the aqueous species Zn(N2H4)(H2O)5²⁺ (octahedral, singlet, ligand bound by 1 amine N; ligand, in any protonation state: hydrazine) was studied in B3LYP-D4/C-PCM with no outer waters, where its Zn–N(amine) bond length equals 2.131 Å, its shortest Zn–O(aqua) bond length equals 2.128 Å and its d_max(Zn–OH2) equals 2.163 Å.

the aqueous species Zn(CH5N)(H2O)5²⁺ (octahedral, singlet, ligand bound by 1 amine N; ligand, in any protonation state: methylamine) was studied in B3LYP-D4/C-PCM with no outer waters, where its Zn–N(amine) bond length equals 2.086 Å, its shortest Zn–O(aqua) bond length equals 2.150 Å and its d_max(Zn–OH2) equals 2.178 Å.